DFT results

According to r2SCAN meta-GGA, an added W atom in trimolybdenum silicide (space group Pm3̄n) (having replaced one Si by kick-out, that Si pushed off its site) has a partial charge on tungsten from Bader analysis of -0.14 e, a local magnetic moment on W of 0 μB, a relaxation volume of 26.6 Å^3, a closest W-Si contact of 2.47 angstrom and a closest W-Mo contact of 2.70 angstrom.
According to RPBE on r2SCAN geometries, a Ga interstitial defect (Gaᵢ) in molybdenum mononitride (space group Pnma) (remark: not checked against measurements; the perfect host can distort, which makes this less sure; it pushes an atom of N off its site) has an E_sol(Ga) vs. bulk Ga of 7.01 eV.
At the r2SCAN+rVV10//rev-vdW-DF2 level, cleavage of SiH₃CH₃* into SiH₂CH₃* and H* on NiSi(111) with Ni/Si termination and 1.9 preadsorbed EtCp per nm² (1.54 nm² of surface per periodic cell) (remark: the same calculation in rev-vdW-DF2 missed its lab check on clean surfaces' barriers; any barrier to entering the layer is left out; no saddle was found on the path) shows a maximum energy along the proposed reaction path, relative to the gas-phase reactant of -0.41 eV.
At the r2SCAN+rVV10 level, rock-salt MgO with 2 Zr for Mg and 2 Mg vacancies in 16 formula units (lowest arrangement found, stress-free, space group C2/m) (remark: not checked against measurements) shows an average length of the bonds to magnesium of 2.092 angstrom, a shortest Mg bond length of 1.989 angstrom, an effective number of nearest neighbors around Mg of 5.8, a maximum Mg displacement from the ideal position of 0.15 angstrom, an average length of the bonds to zirconium of 2.091 angstrom and a shortest Zr bond length of 1.985 angstrom.
According to r2SCAN ΔSCF on r2SCAN+rVV10 geometries, an F atom (bonded to Xe) of intact adsorbed XeF2 on clean monoclinic HfO₂(001) surface (areal coverage of 0.95 per square nanometer) (remark: not checked against measurements; the surface is metastable, as it has a lower form; at best metastable, as a reacted form is lower) has an initial-state contribution to the fluorine 1s chemical shift from fluorine bonded to xenon in XeF₂ vapour of 1.30 eV.
According to rev-vdW-DF2, the band of the Mo-O stretch of OH bonded to Mo (one mode per cell) at the reacting site after the step O-MoCl4* + H2O → O-MoCl3(OH)* + HCl (earlier: MoCl5 binds at O-H and loses Cl as HCl) on hydroxylated α-Al2O3(0001), with 15.3 bridging OH per nm² (1.4 nm² cell) (remark: not checked against measurements; the product may have lower forms; less sure, as it couples to atoms that were held) has an integrated IR absorption intensity per cell, polarised along the surface normal of 0.4 km/mol.
According to harmonic transition-state theory on RPBE//rev-vdW-DF2, the dissociation of adsorbed Nb(CH₃)₃Cl₂ into adsorbed Nb(CH₃)₂Cl₂ and CH₃ on Si-terminated NbSi₂(101̄2) with 9.8 preadsorbed H atoms per nm² (1.53 nm² of surface per periodic cell) (remark: the layer rearranges into a higher form than its reference, and a lower one may exist; may be too fast, as any rise to the separated fragments isn't counted; the reactant is unbound in this method, so this means little) has a decadic logarithm of the forward rate coefficient in s⁻¹ at 200 °C of 12.1, a decadic logarithm of the forward rate coefficient in s⁻¹ at 300 °C of 12.3 and a decadic logarithm of the forward rate coefficient in s⁻¹ at 400 °C of 12.5.
According to LAK on r2SCAN geometries, an In atom (with a share of the trapped electrons; neighbours O at 2.03, 2.13 and 2.16 Å; nearest metal Ga at 2.59 Å; 4.21 Å from the defect) at interstitial H (charge -1; as a hydroxyl; nearest metals Ga at 2.5 Å, Zn at 2.5 Å, Ga at 2.5 Å, Ga at 2.5 Å and Ga at 2.7 Å) in amorphous 1:4:1 indium-gallium-zinc oxide (remark: such values missed their lab check, which had only other elements; a learned potential made the glass; metals trap two of the electrons, and in HSE06 such forms are almost never as stable as charge +1; includes a lasting rearrangement of the glass; the sign means little, as η is near 1) has a QCC C_Q for In-115 of 393 MHz and an electric field gradient asymmetry parameter of 0.97.